Calculated properties

* In₈Te₃Se₄S (P3m1), substitutional bromine on the selenium site (Br(Se)) (site 3 of 4), 1 in 12: r2SCAN+D3(BJ) (remark: doubtful) substitution energy 0.78 eV
* ZrNiBi (F-43m), Pt substituting for Ni, 1 in 8: DFT (PBEsol) substitution energy -0.49 eV
* pentaniobium trisilicide (Nb₅Si₃) (Fmmm), substitutional gallium on the silicon site (Ga(Si)) (9-fold site), 1 in 12: r2SCAN meta-GGA substitution energy 0.78 eV
* cesium silver indium chloride (Cs₂AgInCl₆) (I4/mmm), substitutional sulfur on the chlorine site (S(Cl)), 1 in 18: DFT (PBEsol) substitution energy 2.64 eV
* Ni₂Nb₂GeSi (P4mm), substitutional tantalum on the niobium site (Ta(Nb)) (next to 4 Ge, 4 Nb, 4 Ni and 1 Si), 1 in 8: HSE06 hybrid DFT substitution energy 0.21 eV
* PtMn (P4/mmm), Ni substituting for Mn, 1 in 16: SevenNet-l3i5 (machine-learned potential) substitution energy 1.11 eV
* NiAs-type titanium monosulfide, substitutional tantalum on the titanium site (Ta(Ti)), 1 in 18: HSE06 hybrid DFT (remark: doubtful: it includes the strain energy of another functional's geometry) substitution energy 1.23 eV
* chalcopyrite cadmium tin phosphide (I-42d), substitutional fluorine on the phosphorus site (F(P)), 1 in 16: PET-MAD-S 1.6 (machine-learned potential) substitution energy -2.03 eV
* PdIr₂Y₄ (R-3m), substitutional zirconium on the yttrium site (Zr(Y)) (7-fold site), 1 in 16: vdW-DF-C09 (remark: doubtful: it includes the strain energy of another functional's geometry) substitution energy 0.34 eV
* Sn₄AgPt₃Sr₂ (P-4m2), substitutional palladium on the platinum site (Pd(Pt)) (4-fold site), 1 in 12: DFT (PBEsol) substitution energy 0.04 eV
* CoCr₂ (I4/mmm), substitutional aluminum on the cobalt site (Al(Co)), 1 in 9: DFT-LDA (remark: doubtful: it includes the strain energy of another functional's geometry) substitution energy 0.09 eV
* CaFePN (P4/nmm), Na substituting for Ca, 1 in 8: DFT (PBEsol) substitution energy 2.35 eV